Simulation summary

Fe1 Ga2 Ni3 in P-3m1 / DFT (r2SCAN) / heat of formation -0.29 eV atom⁻¹
CaRhO3 in P21/m / DFT (r2SCAN) / heat of formation -1.92 eV atom⁻¹
F4 K1 Li1 Sn1 in P2₁/m / DFT (r2SCAN) / heat of formation -2.77 eV atom⁻¹
Ba2 In4 Mg1 Zn3 in P-4m2 / DFT (r2SCAN) / heat of formation -0.39 eV atom⁻¹